Computed values

[HSE06] N on O's site in amorphous InGaZnO4, mean over 3 sites with 3 In + 1 Ga around the defect's anion, Fermi level at the conduction band minimum, against ½N2 and ½O2 (remark: a learned potential made the glass; not checked against measurements, and a related check on crystals missed): E_form, charge state -1 = 3.95 eV
[rev-vdW-DF2] SiF3 adsorbed on Ir(111) (remark: this method missed its lab check): ΔE_form with HF, SiH4 and H2 gases as the energy reference = -5.14 eV
[rev-vdW-DF2] CH3C(C)CH on Si-terminated TaSi2(10-12) (remark: this method missed its lab check): formation energy relative to CH4(g) and H2(g) = 2.98 eV
[rev-vdW-DF2] SiH2Cl adsorbed on Ru/Si-terminated CsCl-type RuSi(110) (remark: this method missed its lab check): ΔE_form with SiH4, HCl and H2 gases as the energy reference = -2.23 eV
[rev-vdW-DF2] CH3C(CH2)C(CH2)CH2 adsorbed on Ru(10-15) (remark: this method missed its lab check): formation energy relative to CH4(g) and H2(g) = 3.07 eV
[optB88-vdW//rev-vdW-DF2] adsorbed Ti(CH3CH(CH2)CH3)F3 on the aluminum-terminated (110) surface of Al3Ti (remark: the same calculation in rev-vdW-DF2 missed its lab check): formation energy ΔEf with respect to solid titanium and gaseous CH4, HF and H2 = -4.38 eV
[optB88-vdW//rev-vdW-DF2] RhH(CO)2 adsorbed on Rh(111) (remark: the same calculation in rev-vdW-DF2 missed its lab check): formation energy ΔEf with respect to solid rhodium and gaseous CH4, H2O and H2 = 2.06 eV
[optB88-vdW//rev-vdW-DF2] adsorbed CH3C(CH2)(CH3)N on the Mo–Si-terminated t-MoSi2(110) surface (t = tetragonal) (remark: the same calculation in rev-vdW-DF2 missed its lab check): ΔE_form with CH4, NH3 and H2 gases as the energy reference = 1.88 eV
[HSE06 (relaxed in HSE06)] interstitial molecular H2 in amorphous In2O3, mean of sites neighboring voids, εF at the CBM, chemical potential set by H2 gas (remark: a learned potential made the glass; not checked against measurements): defect formation energy ΔEf (charge state 0, H2 not dissociated) = 0.26 eV
[HSE06 (relaxed in HSE06)] N_O in amorphous In-Ga-Zn-O (In:Ga:Zn = 2:2:1), fourfold O site in the pristine host with Zn at 1.91 Å and In at 2.14, 2.18 and 2.25 Å, EF = EC, ½N2 and ½O2 as references (remark: a learned potential made the glass; not checked against measurements, and a related check on crystals missed; one site in one model): E_form, charge state +1 = 5.84 eV, E_form, charge state 0 = 4.93 eV
[rev-vdW-DF2] Ni(dmap) adsorbed on Ni/Si-terminated NiSi(010) (axes b < a < c), dmap: 1-dimethylamino-2-propoxide (remark: this method missed its lab check): formation energy E_f with respect to solid nickel and gaseous CH4, H2O, NH3 and H2 = 1.66 eV
[HISS] interstitial O in amorphous In-Ga-Zn oxide (In:Ga:Zn = 1:2:1), at a site where it rests at charge 0 as a peroxide ion, with O bonded to Zn at 2.04 Å, Zn at 2.04 Å, Zn at 2.05 Å, and O bonded to Ga at 2.01 Å, In at 2.20 Å, Fermi level at the conduction band minimum, against ½O2 (remark: a learned potential made the glass; not checked against measurements, and a related check on crystals missed; one site in one model): E_form, charge state 0 = 0.67 eV
[optB88-vdW//rev-vdW-DF2] SiH3 adsorbed on Si-terminated NiSi2(111) precovered with 3.3 acac per nm², 1.54 nm² cell, acac: acetylacetonate (remark: the same calculation in rev-vdW-DF2 missed its lab check on clean surfaces): formation energy relative to SiH4(g) and H2(g) = -0.47 eV
[RPBE//rev-vdW-DF2] MoBr2 adsorbed on the Mo (111) facet (remark: the same calculation in rev-vdW-DF2 missed its lab check): ΔEf (vs. Mo(s), HBr(g), H2(g)) = -3.77 eV
[r2SCAN+rVV10//rev-vdW-DF2] SiI3 on the Si-terminated PtSi(011) surface (axes b < a < c) (remark: the same calculation in rev-vdW-DF2 missed its lab check; a pose with a barely broken bond is lower; some starts fell apart, so it may be short-lived): ΔE_form with HI, SiH4 and H2 gases as the energy reference = -3.73 eV
[optB88-vdW//rev-vdW-DF2] SiH2OCH(CH2N(CH3)2)(CH3)/Cu(111) (remark: the same calculation in rev-vdW-DF2 missed its lab check): E_form relative to CH4, NH3, H2O, SiH4 and H2 gases = 2.57 eV
[optB88-vdW//rev-vdW-DF2] NiCp adsorbed on Al/Ni-terminated NiAl(110) precovered with 12.2 Al per nm², 1.64 nm² cell (remark: the same calculation in rev-vdW-DF2 missed its lab check on clean surfaces): ΔEf (vs. Ni(s), CH4(g), H2(g)) = 4.11 eV
[optB88-vdW//rev-vdW-DF2] atomic Co adsorbed on Co/Si-terminated CoSi(100) precovered with 12.8 Si per nm², in-plane cell area 1.56 nm² (remark: the same calculation in rev-vdW-DF2 missed its lab check on clean surfaces; the surface itself rearranges; the layer rearranges into a higher form than its reference, and a lower one may exist): E_form relative to bulk Co = -0.16 eV
[optB88-vdW//rev-vdW-DF2] cyclo-CCCH2CHCCCHCH adsorbed on the Al/Ir-terminated IrAl(110) surface (remark: the same calculation in rev-vdW-DF2 missed its lab check): formation energy relative to CH4(g) and H2(g) = 9.63 eV
[HSE06] N vacancy close to the GaN(0001)/Al2O3 interface, 4.1 Å into the GaN from interface 1, the Ga face, (0001), of GaN against Al2O3, at a site bonded to 4 Ga, Fermi level at the VBM of GaN, against N2 molecules (remark: one site in one model; not checked against measurements): E_form(q = +3) = 0.21 eV, E_form(q = +2) = 0.73 eV, E_form(q = +1) = 1.18 eV, E_form(q = 0) = 4.13 eV, E_form(q = -1) = 7.15 eV
[RPBE//rev-vdW-DF2] C2H5 on oxygen-covered, Al-terminated θ-CuAl2(001) (O coverage 10.9 nm⁻²), in-plane cell area 1.46 nm² (remark: the same calculation in rev-vdW-DF2 missed its lab check on clean surfaces; the surface itself rearranges; an adsorbed state may be short-lived; the layer has a lower arrangement that the search missed; may include a further rebuilding of the surface): formation energy relative to CH4(g) and H2(g) = 1.17 eV, E_ads − E_ads(clean surface), positive if weaker = -0.19 eV
[r2SCAN] interstitial Cl in non-crystalline Ga-Zn oxide of metal ratio Ga:Zn = 1:5, at a site where it rests at charge -1 as a chloride ion, with Cl bonded to Zn at 2.38 Å, Zn at 2.42 Å, Zn at 2.57 Å, Zn at 2.74 Å, Fermi level at the conduction band minimum, against ½Cl2 (remark: a learned potential made the glass; not checked against measurements; one site in one model; includes a lasting rearrangement of the glass): E_form, charge state -1 = -1.54 eV
[optB88-vdW//rev-vdW-DF2] SiCl(CH3)2 adsorbed on the Ni (111) facet (remark: the same calculation in rev-vdW-DF2 missed its lab check): formation energy with CH4(g), SiH4(g), HCl(g) and H2(g) as reference species = -1.79 eV
[rev-vdW-DF2] Hf(cyclo[CCHCHCHCH]) adsorbed on Si-terminated HfSi(210) (axes b < c < a) (remark: this method missed its lab check): ΔEf (vs. Hf(s), CH4(g), H2(g)) = 4.94 eV
[RPBE//rev-vdW-DF2] MoO(NH)Cl adsorbed on Mo/N-terminated β-Mo2N(001) (remark: the same calculation in rev-vdW-DF2 missed its lab check): formation energy E_f with respect to solid molybdenum and gaseous HCl, NH3, H2O and H2 = -1.74 eV
[RPBE//rev-vdW-DF2] SiICH2CHCH2 on Ni-terminated δ-Ni2Si(100), indexed with b < a < c (remark: the same calculation in rev-vdW-DF2 missed its lab check): formation energy with CH4(g), SiH4(g), HI(g) and H2(g) as reference species = 1.42 eV
[RPBE//rev-vdW-DF2] W(CO)5 on tetragonal WSi2(112) with Si termination (remark: the same calculation in rev-vdW-DF2 missed its lab check): formation energy ΔEf with respect to solid tungsten and gaseous CH4, H2O and H2 = 10.34 eV
[optB88-vdW//rev-vdW-DF2] atomic Ti adsorbed on Si-terminated C54-TiSi2(111) precovered with 2.2 Ti(Cp) per nm², in-plane cell area 1.82 nm² (remark: the same calculation in rev-vdW-DF2 missed its lab check on clean surfaces; the program warned about an electronic state): E_form relative to bulk Ti = 0.13 eV
[r2SCAN] Cl_O in amorphous In-Ga-Zn-O (In:Ga:Zn = 1:1:2), O site originally coordinated by three Zn (1.93, 2.01, 2.11 Å) and one In (2.08 Å), EF at the CBM, relative to ½Cl2 and ½O2 (remark: a learned potential made the glass; not checked against measurements; one site in one model): E_form, charge state +1 = 0.95 eV
[r2SCAN+rVV10//rev-vdW-DF2] CH2N adsorbed on Si-terminated MnP-type RhSi(011) (axes b < a < c) (remark: the same calculation in rev-vdW-DF2 missed its lab check): ΔE_form with CH4, NH3 and H2 gases as the energy reference = 1.76 eV
[HISS] interstitial oxygen in amorphous indium gallium zinc oxide (In:Ga:Zn = 5:1:6), at a site where it rests at charge 0 as a peroxide ion, with O bonded to Ga at 1.88 Å, In at 2.37 Å, and O bonded to Zn at 2.01 Å, Zn at 2.12 Å, In at 2.36 Å, Fermi level at the conduction band minimum, against ½O2 (remark: a learned potential made the glass; not checked against measurements, and a related check on crystals missed; one site in one model): E_form, charge state 0 = 1.41 eV
[r2SCAN+rVV10//rev-vdW-DF2] Al/Co-terminated CoAl(110) with adsorbed BC (remark: the same calculation in rev-vdW-DF2 missed its lab check; the slab's lower magnetic state isn't used): ΔE_form with BH3, CH4 and H2 gases as the energy reference = 1.30 eV